First-principles data

1. Sc2SbI2 (P-3m1): r2SCAN, from the optical spectrum ħω_p (Drude) 2.72 eV
2. AlTi4Si2N8 (P63mc): r2SCAN, from the optical spectrum ħω_p (Drude) 3.67 eV